DFT results

PBEsol gives wurtzite-type Ga$_{0.75}$Sc$_{0.25}$N with lanthanum substituted on 2.08% of the cation sites (relaxed lattice parameters and positions (zero stress), one Ga$_{35}$Sc$_{12}$LaN$_{48}$ SQS, no configurational averaging) (remark: not checked against measurements) a √(C$_{33}$^D/ρ) of 7.03 km s⁻¹. r2SCAN+rVV10 predicts that wurtzite-type AlN (stress-free, lowest unconstrained path found for polarization reversal in 48 formula units) has a volume per cation site at the transition state of 21.15 Å3, a c/a (TS) of 1.615 and a calculated electronic band gap (at the transition state) of 4.4 eV. LDA on r2SCAN+rVV10 geometries gives 180° domain wall on (010) in ferroelectric orthorhombic Pca2_1 Hf$_{0.5}$Zr$_{0.5}$O$_2$ with La substituted for Hf at the wall (cations ordered in alternating (001) layers, Pbca-type wall reversing the tetragonal pattern but keeping polar-layer registry, q = -1 defect on the (0, 0, 0) site of the paraelectric parent cell, one per 53 Å² of wall, switching path with O going through the cation plane) (remark: not checked against measurements) a DW migration barrier, defect-free, same wall area of 0.766 eV. B2GP-PLYP-D3(BJ)//ωB97X-D3(BJ) predicts that the gas-phase dissociative ionization e⁻ + SiCl(OMe)2 → Si(OMe)2⁺ + Cl + 2 e⁻ (remark: not checked against measurements) has a thermochemical onset at 0 K of 11.15 eV. r2SCAN + T-matrix and Boltzmann transport predicts that the point defect $\mathrm{O_{i}}$ in GaP (q = -2, defect density 1×10²⁰ cm⁻³, without phonon-carrier scattering) (remark: this method missed its lab check on dopants that give free carriers; the defect's scattering is probably a little low) has a lattice thermal conductivity κ$_L$ at room temperature for a boundary mean free path of 20 nm of 5.62 W/(m·K), a lattice thermal conductivity κ$_L$ at room temperature for a boundary mean free path of 100 nm of 11.3 W/(m·K) and a lattice thermal conductivity κ$_L$ at room temperature for a boundary mean free path of 1000 nm of 21.9 W/(m·K). r2SCAN with HSE06 band edges predicts that the point defect $\mathrm{Al_{i}}$ in B$_4$C [Cm] (remark: a lower state may be missing; an unsure finite-size correction; a charge may not be stable; the host's gap may be too narrow) has a (3+/2+) CTL above the VBM of 1.68 eV and a (3+/2+) CTL below the CBM of 2.12 eV. r2SCAN gives the point defect $\mathrm{Cl_{O}}$ in YAG (Y$_3$Al$_5$O$_{12}$) a chlorine Bader net charge at a total defect charge of +1 of -0.86 e. transition-state theory on ωB97M-V//r2SCAN+rVV10 with a CCSD(T) cluster correction predicts that the reaction OH* + CF3COOH → O2CCF3* + H2O (surface group's replacement) on amorphous SiO$_2$ with 4.1×10¹⁴ OH/cm² (1.45 nm² simulation cell) (remark: not checked against measurements; one patch of a glass that a learned potential made) has a log10(k/s⁻¹) from the adsorbed state at 400 °C of 2.1. RPBE//rev-vdW-DF2 gives side-chain bond scission in cyclo[C(CH(CH$_2$)(CH$_3$))CHCHC(CH$_3$)CHCH]* to form cyclo[C(C(CH$_2$)(CH$_3$))CHCHC(CH$_3$)CHCH]* and H* on Ru(10-15) (remark: not checked against measurements) an energy of reaction with all species adsorbed separately of -0.44 eV. LDA gives wurtzite GaN with substitutional Ca on 6.25% of cations, charge-compensated by N vacancies on 2.08% of the N sublattice (relaxed lattice parameters and positions (zero stress), one Ga$_{45}$Ca$_3$N$_{47}$ SQS, no configurational averaging) (remark: not checked against measurements) a lattice constant a of 3.189 Å and a unit-cell parameter c of 5.171 Å. PBEsol + Boltzmann transport with a constant relaxation time gives BaCu$_2$As$_2$ [I4/mmm] (DFT-r2SCAN optimised crystal structure) (remark: the same calculation in r2SCAN missed its lab check on Hall coefficients for a constant mean free path) an ordinary Hall effect (OHE) coefficient in a weak a-axis magnetic field at 295 K (negative for electrons) of 2.26 ×10⁻¹⁰ m³/C, a low-field ordinary Hall coeff. (295 K, B ∥ c, n-type negative) of 0.620 ×10⁻¹⁰ m³/C and an orientation-averaged normal Hall coefficient at 295 K (low field, negative for n-type conduction) of 1.71 ×10⁻¹⁰ m³/C. optB88-vdW//rev-vdW-DF2 gives SiH$_3$OH(ads) on Mo$_3$Si(110) with Si termination (remark: the same calculation in rev-vdW-DF2 missed its lab check on binding energies) a ΔG$_{ads}$ (harmonic approximation, 200 °C, 10 Pa) of -0.12 eV, a ΔG$_{ads}$ (harmonic approximation, 300 °C, 10 Pa) of 0.15 eV and a ΔG$_{ads}$ (harmonic approximation, 400 °C, 10 Pa) of 0.41 eV. r2SCAN predicts that hydrogen interstitial (H_i) in amorphous In-Ga oxide with In:Ga = 3:1 (180-atom supercell, sample 2, E$_F$ at the CBM, referenced to ½H$_2$) (remark: a learned potential made the glass; not checked against measurements; the trap may ionise in a larger cell) has a formation energy of the charge -1 defect at its most stable site as an OH group with two electrons trapped alongside of 0.59 eV. r2SCAN predicts that an In atom (bonded to 5 O at 2.13 to 2.54 Å) in In-Ga-Zn oxide (amorphous, 5:1:6 metal atomic ratio) (melt-quench model no. 2, without defects) (remark: such values missed their lab check, which had only other elements; a learned potential made the glass) has a ¹¹⁵In quadrupolar coupling constant C_Q of -187 MHz and an EFG asymmetry parameter η of 0.75. HSE06 on r2SCAN geometries (VASP) gives Ga_Ge at the ESF on the (111) plane in Ge [Fd-3m] (q = -1) (remark: not checked against measurements) a segregation energy at the site closest to the fault plane (negative = bound) of 0.018 eV and a segregation energy at the lowest-energy site near the fault (negative = bound) of 0.009 eV. PBE0-D3(BJ)//ωB97X-D3(BJ) gives the GeCl$_3$ + O$_2$CH dissociation channel of the isolated GeCl$_3$(O$_2$CH) molecule (remark: not checked against measurements) a BDE(0 K) of 3.57 eV.